First-principles data

When BaAu2GaGe [No. 129] is calculated with DFT-r2SCAN, the volume is 22.7 A^3/atom.
We ran r²SCAN+rVV10 on KAg2PSe4 [No. 121] and found that its volume is 25.3 A^3/atom.
We ran DFT-r2SCAN on Au7Al5 [No. 12] and found that its volume is 16.8 A^3/atom.
We ran DFT-r2SCAN on Sc2SnO [Pnma] and found that its volume is 19.5 A^3/atom.
When La2Fe2In [No. 71] is calculated with DFT-r2SCAN, the volume is 24.2 A^3/atom.
We ran DFT-r2SCAN on NaScIn2F6 [R3m] and found that its volume is 16.1 A^3/atom.
When Mg16Zn12Sn [Cm] is calculated with DFT-r2SCAN, the volume is 18.4 A^3/atom.
We ran r²SCAN+rVV10 on C13H9CoNO5 [No. 74] and found that its volume is 10.7 A^3/atom.
We ran r²SCAN+U on CsMo4O4(P3O10)(P2O7)2 [P-1] and found that its volume is 15.2 A^3/atom.
When MgRuRh6 [No. 123] is calculated with DFT-r2SCAN, the volume is 13.9 A^3/atom.
When RhCuAl2 [No. 67] is calculated with DFT-r2SCAN, the volume is 13.2 A^3/atom.
We ran r²SCAN+rVV10 on KAuTe3 [C2/c] and found that its volume is 33.8 A^3/atom.